MnCuO2F2 (space group Cmmm, No. 65) by r2SCAN+rVV10 -> enthalpy of formation -1.83 eV/atom
Y2B3C2 (space group Cmmm, No. 65) by PBE -> enthalpy of formation -0.52 eV/atom
Mn5Co3Si2 (space group I41md) by r2SCAN+rVV10 -> enthalpy of formation -0.34 eV/atom
SiO2 (space group R32, No. 155) by r2SCAN -> enthalpy of formation -2.96 eV/atom; vs measured: SiO2 (alpha, P3121): formation enthalpy -910.94 kJ/mol (298 K)
Pt2Ta5Sc (space group P-4m2, No. 115) by PBE -> enthalpy of formation -0.43 eV/atom
MnBaO2 (space group P3_121, No. 152) by r2SCAN -> enthalpy of formation -2.43 eV/atom
Mo2Er3B10 (space group P2/m, No. 10) by PBE -> enthalpy of formation -0.57 eV/atom
Fe3Na2As4 (space group Ibam, No. 72) by r2SCAN -> enthalpy of formation -0.25 eV/atom
Mo3Mg2O8 (space group P3m1, No. 156) by r2SCAN -> enthalpy of formation -2.36 eV/atom
perovskite CrTmO3 by PBE -> enthalpy of formation -2.83 eV/atom
NiRb2P2 (space group Pnma, No. 62) by r2SCAN -> enthalpy of formation -0.55 eV/atom
LiLuSn2N4 (space group P2/m) by r2SCAN -> enthalpy of formation -0.56 eV/atom
ZnGdI5 (space group P-1, No. 2) by r2SCAN+rVV10 -> enthalpy of formation -1.16 eV/atom
BiAuSrBa (space group P4/nmm, No. 129) by r2SCAN -> enthalpy of formation -1.01 eV/atom
ZrLiAsS (space group P3m1, No. 156) by HSE06 -> enthalpy of formation -1.31 eV/atom
NaCr5Se8 (space group C2/m) by r2SCAN -> enthalpy of formation -0.83 eV/atom
HfFe3N4 (space group R3m, No. 160) by r2SCAN -> enthalpy of formation -0.58 eV/atom
MnCoF6 (space group R-3, No. 148) by HSE06 -> enthalpy of formation -2.55 eV/atom
RhSc2 (space group I4/mmm, No. 139) by PBE -> enthalpy of formation -0.62 eV/atom
Bi2AgO2Br3 (space group Imm2, No. 44) by r2SCANh -> enthalpy of formation -0.96 eV/atom
Fe2Mg2O5 (space group P2_1/c, No. 14) by r2SCAN+U -> enthalpy of formation -2.23 eV/atom
Na2Nb3Tc3Te6 (space group P-6) by r2SCAN -> enthalpy of formation -0.60 eV/atom
PdEu3CaN2 (space group R3m, No. 160) by r2SCAN -> enthalpy of formation -0.86 eV/atom
KPt4Si3 (space group P4/mmm) by r2SCAN -> enthalpy of formation -0.63 eV/atom